According to HSE12s, IrAl2 in Fm-3m has a computed band gap E_g of 0.00 eV.